Compound & Space group & System & Method & Remark & Result \\
\hline
N$_2$O on fluorinated m-HfO$_2$(-111), surface F density 18.3 × 10¹⁴ cm⁻² & - & molecular adsorption, coverage 0.76 nm⁻² & RPBE-D3//r²SCAN+rVV10 & not checked against measurements; the surface is metastable, as it has a lower form & adsorption energy, defined as E(adsorbate/surface) − E(surface) − E(free adsorbate) -0.05 eV \\
aqueous half-reaction [MoOCl2(H2O)3] + H⁺ + e⁻ ⇌ [MoCl2(OH)(H2O)3] & - & - & ωB97M-V/C-PCM//B3LYP-D4 with no outer waters & the same calculation in ωB97M-V/SMD missed its lab check & standard potential E° vs. SHE -0.05 V \\
the reactant complex of the gas-phase ligand exchange MoF6 + SiH3N(CH3)2 → Mo(N(CH3)2)F5 + SiH3F & - & singlet & ωB97X-D3(BJ) & - & r_Si–F (bond formed during the reaction) 2.49 Å; silicon-fluorine bond order from Mayer analysis for the bond that the reaction forms 0.08 \\
interstitial fluorine in amorphous indium zinc oxide (In:Zn = 1:5) & - & site occupied as fluoride at defect charge -1, F shared by two Zn cations 1.98 and 1.98 Å away, electron chemical potential at the CBM, ½F$_2$ reference state & DD-PBE0 & a learned potential made the glass; not checked against measurements; one site in one model & formation energy in charge state -1 -3.45 eV \\
the reaction SiClI2* → SiI2* + Cl* on Si/Ti-terminated C54-TiSi2(131) (axes a < b < c) & - & - & harmonic transition-state theory on RPBE//rev-vdW-DF2 & no saddle, and the path may rise further & log10 k$_{fwd}$ (s⁻¹) at 200 °C 11.5; log10 k$_{fwd}$ (s⁻¹) at 300 °C 11.6; log10 k$_{fwd}$ (s⁻¹) at 400 °C 11.7; log₁₀(k_−1/s⁻¹), reverse step, per site with θ = 1 for each reacting adsorbate, T = 300 °C 6.9 \\
the gas-phase reaction Sb(OEt)3 + HF → SbF(OEt)2 + EtOH & - & - & r²SCAN-D4//PBE0-D3(BJ) & not checked against measurements; the reactants first form a complex; the barrier from the reactants' complex may be much higher & Δ‡H (one step, 298 K, from separated reactants) -29.9 kJ mol⁻¹ \\
hydrogen-free silicon oxycarbide glass with 9 atomic percent carbon (simulated as Si$_{42}$C$_{10}$O$_{64}$) & - & one Ar atom, at one cell's limiting aperture, a ring window of 12 Si, 1 C and 11 O atoms, centered 2.79 Å from the closest atom of the undeformed glass, nearest contact Ar–O 2.88 Å & transition-state theory on r²SCAN+rVV10 & not checked against measurements; the glass is a bond-switching model; may hold only below about 10^5 Pa; the top is approximate, as no saddle converged; uncertain by an order of magnitude or more; a real film may be far more permeable & log10 of that cell's dilute-gas permeability in mol/(m s Pa) at 25 °C -13.4 \\
SiH$_3$Cl adsorbed on RhSi(011) (MnP type, b < a < c setting) with Si termination & - & - & detailed balance with unit sticking on optB88-vdW//rev-vdW-DF2 & the same calculation in rev-vdW-DF2 missed its lab check on binding energies; some starts fell apart, so it may be short-lived & common logarithm of the desorption rate coefficient k$_{des}$ in s⁻¹ at 200 °C 10.4; common logarithm of the desorption rate coefficient k$_{des}$ in s⁻¹ at 300 °C 11.3; common logarithm of the desorption rate coefficient k$_{des}$ in s⁻¹ at 400 °C 11.9 \\
a 3-atom Rh cluster on bare MgO(100) & - & lowest flat-lying form & r²SCAN+rVV10 & - & shortest Rh-Rh distance in the cluster 2.43 Å; shortest interatomic distance to O in the surface 2.20 Å; cluster net charge from Bader analysis -0.43 e; net Hirshfeld spin moment of the cluster 4.9 μB; adhesion energy relative to the free cluster frozen in its supported geometry (positive = bound) 3.05 eV \\
CH$_2$NH$_2$ adsorbed on the Ru (10-15) facet & - & - & RPBE//rev-vdW-DF2 & the same calculation in rev-vdW-DF2 missed its lab check & formation energy referenced to gas-phase CH$_4$, NH$_3$ and H$_2$ 0.55 eV \\
gas-phase silyl group transfer between NiCl$_2$ and SiH$_4$ producing Ni(SiH$_3$)Cl and HCl & - & - & transition-state theory with Eckart tunneling on PW6B95-D3(BJ)//ωB97X-D3(BJ) & not checked against measurements & base-10 logarithm of the limiting high-pressure rate constant k$_∞$ in cm³ molecule⁻¹ s⁻¹ at 100 °C -26.4; base-10 logarithm of the limiting high-pressure rate constant k$_∞$ in cm³ molecule⁻¹ s⁻¹ at 200 °C -23.2; base-10 logarithm of the limiting high-pressure rate constant k$_∞$ in cm³ molecule⁻¹ s⁻¹ at 300 °C -21.0; base-10 logarithm of the limiting high-pressure rate constant k$_∞$ in cm³ molecule⁻¹ s⁻¹ at 400 °C -19.5 \\
isolated neutral Mo–Lu diatomic system & - & lowest electronic state found, positive when Lu carries the partial positive charge & scalar-relativistic r²SCAN & - & net electric dipole at a pair distance of 0.8 Å -0.29 D; net electric dipole at a pair distance of 0.9 Å -0.19 D; net electric dipole at a pair distance of 1 Å -0.50 D; net electric dipole at a pair distance of 1.1 Å -0.53 D; net electric dipole at a pair distance of 1.2 Å -0.34 D; net electric dipole at a pair distance of 1.3 Å -0.13 D \\
self-supporting (001)-cut sheet of tetragonal anatase (I41/amd) TiO$_2$ made up of 6 layers of cations & - & 2×2 cell, with 3 × (O replaced by 2 F) on each face per 57 Å² cell & r²SCAN+rVV10 & not checked against measurements & mean cation–O bond length for 3-coordinate O at the surface 1.96 Å; average Bader charge of 3-fold coordinated surface O -1.18 e \\
adsorbate-free amorphous Al$_2$O$_3$ & - & reaction Al(Me2amd)3* + 3 H* (on O) → Al vacancy holding 3 H + Al(Me2amd)3(g) (Me2amd = N,N'-dimethylacetamidinate) at a top Al atom (originally bonded to 3 O), 1.11 nm² surface cell & ωB97M-V//r²SCAN+rVV10 & not checked against measurements; a state may be metastable; crowded by its periodic images; one patch of a glass that a learned potential made & energy cost of releasing the etch product from the surface into the gas phase 3.34 eV \\
dissociative electron capture by gaseous SiHCl$_2$Br to give SiCl$_2$Br⁻ and atomic hydrogen & - & - & ωB97M-V//ωB97X-D3(BJ) & not checked against measurements & minimum energy thermochemically required for the reaction at 0 K 0.77 eV \\
gaseous Se(vinyl)2⁺ & - & doublet, cation of: divinylselenium & ωB97X-D3(BJ) & - & ZPE 2.325 eV \\
rhombohedral ZnInGaO$_4$ & R3m, No. 160 & Ga-site Ca, each chemical potential set to the energy per atom of the pure element & r²SCAN with HSE06 band edges & not checked against measurements & energy of defect formation with the Fermi level at the gap centre -0.04 eV; ground-state defect charge for E$_F$ − E$_V$ = E$_g$/2 -1 e \\
O vacancy near the amorphous SiO$_2$/amorphous InGaZnO$_4$ interface (model 2) & - & at a depth of 2.1 Å in amorphous InGaZnO$_4$ from interface 2, with 1 Ga, 2 In and 1 Zn nearest neighbors, E$_F$ = E$_{VBM}$ of a-InGaZnO$_4$, relative to molecular O$_2$ & HSE06 hybrid DFT & one site in one model; not converged with the cell's size; a lower structure may be missing; not checked against measurements & defect formation energy in charge state +2 -2.49 eV \\
bcc Mo(110) / 7.1 C atoms per nm² / bcc W(110) junction & - & layers bottom-up, max. strain 0.3%, close-packed directions parallel & PBEsol + Landauer transport & the same calculation in r2SCAN missed its lab check on sharp joins of pure metals; an idealized interface; a lower structure may exist & area-normalized resistance 0.944 fΩ m²; average electron reflection coefficient, incident from the bottom Mo 56.4 %; electron reflection coefficient R (mean), top W side incidence 41.6 %; Landauer conductance divided by cross-sectional area 0.5188 ×10¹⁵ S/m² \\
free-standing (111) slab of monoclinic (P21/c) Hf$_{0.5}$Zr$_{0.5}$O$_2$ with 5 cation layers & - & hafnium planes alternating with zirconium planes, each surface having 2 oxygen atom(s) per 49 Å² cell replaced with 2 fluorine atoms apiece & r²SCAN+rVV10 & not checked against measurements & ECoN in cation layer 1 (numbered from the side with the higher vacuum level) 6.1; ECoN in cation layer 2 (numbered from the side with the higher vacuum level) 6.6; ECoN in cation layer 3 (numbered from the side with the higher vacuum level) 6.8; ECoN in cation layer 4 (numbered from the side with the higher vacuum level) 6.6; ECoN in cation layer 5 (numbered from the side with the higher vacuum level) 6.0 \\
dissociation step *SiH$_2$OH → *SiH$_2$ + *OH on the (321) facet of Mo & - & - & rev-vdW-DF2 & - & transition-state O–Si bond length for the bond being broken 2.11 Å; TS imaginary mode frequency with a frozen slab (absolute value) 199 cm⁻¹; q$_{ads}$(TS), net Bader charge -0.76 e; zero-point vibrational energy correction to the forward reaction barrier -0.01 eV \\
isolated neutral Si–Mo diatomic system & - & lowest-energy electronic solution found, vs. two non-interacting atoms & scalar-relativistic r²SCAN & not checked against measurements & energy relative to the separated atoms at R = 0.5 Å 1129.1 eV; energy relative to the separated atoms at R = 0.6 Å 638.2 eV; energy relative to the separated atoms at R = 0.7 Å 392.0 eV; energy relative to the separated atoms at R = 0.8 Å 252.0 eV; energy relative to the separated atoms at R = 0.9 Å 163.4 eV; energy relative to the separated atoms at R = 1 Å 105.0 eV \\
gas-phase reaction Pb(OEt)2 → PbH(OEt) + MeCHO & - & - & transition-state theory on PBE0-D3(BJ) & not checked against measurements; the saddle lies below the separated products & log10 of the high-pressure-limit unimolecular rate constant k∞ in s⁻¹ at 200 °C 1.5; log10 of the high-pressure-limit unimolecular rate constant k∞ in s⁻¹ at 300 °C 3.6; log10 of the high-pressure-limit unimolecular rate constant k∞ in s⁻¹ at 400 °C 5.0 \\
the aqueous cleavage of the Mo-O bond of MoO2(OH)-OMoO2OH (a cluster model of MoO3) by F⁻ & - & 3 further explicit waters, etchant at 1 mol/L, a path on which the metal first binds the new group & ωB97M-V/C-PCM//B3LYP-D4 & this method missed its lab check; the vibrations don't confirm a saddle; includes the metal's uptake of water; the metal may hold too few waters; forms with a further bridge, which can be much lower, were left out & Gibbs energy at 25 °C of the second transition state, where the molybdenum–oxygen bond breaks, referenced to infinitely separated reactants -23.7 kJ mol⁻¹ \\
β-Si$_3$N$_4$ & - & N-site O next to Si-site C, charge -1, C1 symmetry, local vibrational mode: the 2nd highest of 2, mainly a stretch of Si-C, in a phonon gap & r2SCAN meta-GGA & its lab check passed, but had no case like this; may lie within the host's longitudinal optical band & harmonic frequency 758 cm⁻¹; harmonic frequency with ¹³C substituted for ¹²C at the defect C atom 753 cm⁻¹ \\
HfO$_2$ (monoclinic, (001) orientation) on SiO$_2$ (amorphous) & - & Hf atom (bonded to 6 O at 1.91 to 2.19 Å; 1.7 Å into the monoclinic HfO2 from the interface) in a stack & PBEsol ΔSCF on HSE06 geometries & atoms' shifts narrowly missed their lab check; one small model of the interface; the frozen core made Hf's shifts 21% too large in test molecules & ΔBE of Hf 4f (reference: mean line inside monoclinic HfO$_2$) -0.31 eV; initial-state part of the Hf 4f shift (relative to the mean line inside the monoclinic HfO2) -0.49 eV; final-state (screening) part of the Hf 4f shift (relative to the mean line inside the monoclinic HfO2) 0.18 eV \\
α-Al$_3$Y & - & - & r²SCAN + SOC + Boltzmann transport & the same calculation in r2SCAN missed its lab check & a-axis phonon-limited resistivity at 673 K 56.4 micro-ohm cm; ρ$_{ph}$ along the c axis at 673 K 23.4 micro-ohm cm; phonon-limited electrical resistivity at 673 K, averaged over directions 38.4 micro-ohm cm \\
a-InGaO (In:Ga = 3:1) & - & In atom (neighbours O at 2.16, 2.19, 2.20, 2.21 and 2.25 Å; H at 1.81 Å; nearest metal In at 3.24 Å; 1.81 Å from the defect) at interstitial H (charge -1; as H on metal; nearest metals In at 1.8 Å, In at 2.1 Å, In at 3.1 Å, In at 3.5 Å and In at 3.7 Å) & r2SCAN meta-GGA & such values missed their lab check, which had only other elements; a learned potential made the glass; usually not the lowest form at this charge; the sign means little, as η is near 1 & C_Q(¹¹⁵In) -205 MHz; quadrupolar asymmetry parameter η$_Q$ 0.96 \\
Ti(NH$_3$)Cl$_4$* → Ti(NH$_3$)Cl$_3$* + Cl* on N/Ti-terminated TiN(100) & - & - & harmonic transition-state theory on r²SCAN+rVV10//rev-vdW-DF2 & the same calculation in rev-vdW-DF2 missed its lab check on barriers; a lower minimum than the products' lies just after the saddle & log₁₀(k_−1/s⁻¹), reverse step, per site with θ = 1 for each reacting adsorbate, T = 300 °C 10.6 \\
gas-phase ion-pair formation e⁻ + InMe(NHtBu) → In(NHtBu)⁺ + CH3⁻ + e⁻ & - & - & PBE0-D3(BJ)//ωB97X-D3(BJ) & not checked against measurements & minimum energy thermochemically required for the reaction at 0 K 7.90 eV \\
H$_2$O adsorbed on the NiSi (010) facet terminated by nickel and silicon (b axis shortest, c axis longest) & - & - & rev-vdW-DF2 & this method missed its lab check on binding energies & harmonic free energy of adsorption at 10 Pa and 200 °C 0.53 eV; harmonic free energy of adsorption at 10 Pa and 300 °C 0.76 eV; harmonic free energy of adsorption at 10 Pa and 400 °C 0.99 eV \\
amorphous SiO$_2$ with 4.1 OH/nm² & - & reaction O-H* + HfCp2Me2 → O-Hf(C5H5)2Me* + CH4 (HfCp2Me2 = bis(cyclopentadienyl)dimethylhafnium) at a full inhibitor layer of trimethoxy(propyl)silane (bound by Si(nPr)(OMe)3 + H* → SiC5H13O2* + CH4O; 2.8 per nm²), less one molecule per cell,, 1.45 nm² supercell, gas pressure 10 Pa & transition-state theory on ωB97M-V//r²SCAN+rVV10 & not checked against measurements; one patch of a glass that a learned potential made; the slab has a lower form; with estimated vibrations & Arrhenius activation energy E$_a$ with the adsorbed state as initial state, T = 250 °C 0.84 eV; log10 of the forward rate constant from the adsorbed state (s⁻¹) at 250 °C 2.8; lg(k$_{rev}$/s⁻¹), T = 250 °C -14.0; E$_a$,des of the gaseous product at 250 °C (Arrhenius) 0.29 eV; log10 of the first-order rate constant for desorption of the gaseous product in s⁻¹ at 250 °C 9.8; log10 of the reactive sticking coefficient at 250 °C -7.5 \\